Computed values

r2SCAN meta-GGA run on stannite-type CuMn2InSe4 (space group I-42m) finished: formation energy per atom = -0.74 eV atom⁻¹
r2SCAN meta-GGA run on tetragonal Ga2Mg (space group #139) finished: formation energy per atom = -0.02 eV atom⁻¹ [observed: Ga2Mg (phase not stated): formation enthalpy -27.72 kJ/mol (derived from measured fusion and liquid mixing enthalpies, fusion and mixing calorimetry)]
r2SCAN meta-GGA run on AgIrO3 (space group Cmcm) finished: formation energy per atom = -0.55 eV atom⁻¹
r2SCAN meta-GGA run on monoclinic Nb4Ag3KO12 (space group #6) finished: formation energy per atom = -2.25 eV atom⁻¹
HSE06+D3 run on CuGe2P3 (space group Cc) finished: formation energy per atom = -0.12 eV atom⁻¹
r2SCAN meta-GGA run on durangite (NaAlAsO4F) finished: formation energy per atom = -2.45 eV atom⁻¹
DFT (PBEsol) run on BaLaOs2N4 (space group P4/mmm) finished: formation energy per atom = -0.69 eV atom⁻¹
r2SCAN meta-GGA run on SrCaTiO4 (space group I4mm) finished: formation energy per atom = -3.33 eV atom⁻¹